Ge6SnSi3C6 [Pm], +2% biaxial strain in the (001) plane by r²SCAN => computed Eg (direct) 0.416 eV
WMn2 [Fd-3m] by MS2 => formation energy per atom 0.03 eV/atom